Ir2Cu2S3O3 [Cm] | DFT (PBEsol) (remark: doubtful: the cell and its end members may not have kept one structure) | energy of mixing ΔE_mix (reference states: IrCuO3 and IrCuS3, both in space group C2/m) 92.13 meV per atom